First-principles data

C23H22O5 (space group P1, triclinic) / r²SCAN+rVV10 shifted to the HSE06 gap / RI at 589 nm (36° from the c axis): 1.57 / refractive index at 589 nm in a direction 54° from the a axis: 1.93 / index of refraction at 589 nm along a principal axis tilted 35° from b: 2.03